DFT results

Crystal  System  Functional  Remark  Result
the gas-phase reaction GeMe4 + H2O → GeMe3(OH) + CH4  -  PBE0-D3(BJ)  not checked against measurements; the barrier from the reactants' complex may be much higher  enthalpy of activation, ΔH‡, at T = 298 K for a single step, with separated reactants as the zero of enthalpy 196.8 kJ mol⁻¹; entropy of activation at 298 K and 1 bar (elementary step, from separated reactants) -132 J/(mol K)
bare W(110)  surface W atom (bonded to 10 W, and to N of the adsorbate; 0.1 Å above the adsorbate-free surface's top heavy atom; one of 2 alike) beside reacted Hf(NMe2)4 (split into C8H23HfN4 (on W) and H (on W)), coverage 0.88 per nm²  RPBE ΔSCF on r2SCAN+rVV10 geometries  its lab check passed, but had no case like this; other products may be lower  W 4f7/2 core-electron binding energy (CEBE) from EF on a scale anchored to one measured line 31.18 eV; W 4f7/2 chemical shift referenced to the substrate's own W 4f7/2 line -0.21 eV